DFT results

α-Ta5Si3 in I4/mcm, dilute Mo solute / r²SCAN (remark: it replaces Ta) / ΔH$_{sol}$ at saturation: 0.14 eV / ΔV: -2.5 Å³ per solute atom
triclinic AgCu$_3$In$_4$Te$_8$ (102) in P1, top layer 2 Te, then AgCuIn$_2$, from the bulk band edges / HSE06 / VBM depth below vacuum: 5.21 eV
Ag3InGa2Se6 in I-4, (105) surface, ending in AgSe over Ag, from the bulk band edges / HSE06 / VBM depth below vacuum: 5.92 eV
α-quartz GeO$_2$, pair made of an oxygen vacancy and a silicon atom occupying a germanium lattice site (VO–SiGe) / r²SCAN / metastable transition level ε(0/+) measured from the VBM: 1.91 eV
C2H7GdO8S in P-1, (010) surface, ending in H (out of HO) over C (out of CH2O), H2O (out of CH2O), H, C, O (out of HO) and H, from the bulk band edges / r²SCAN+rVV10 / electron affinity: 2.29 eV
monoclinic BaW$_2$TeO$_9$ in P2$_1$, hydrogen in an interstitial position (H$_\text{i}$) / r²SCAN with HSE06 band edges / number of unpaired electrons per defect of charge +1: 0.00 / number of unpaired electrons per defect of charge 0: 1 / number of unpaired electrons per defect of charge -1: 0.00
Ca2Ge in Fm-3m, Na on Ca's site / r²SCAN with HSE06 band edges (remark: further charges may be stable) / acceptor ionization energy (-/0): 0.37 eV / transition level ε(-/0) measured down from the CBM: 0.66 eV
GaP, interstitial zinc diffusion, q=+2 / r²SCAN / migration barrier in all three dimensions: 0.63 eV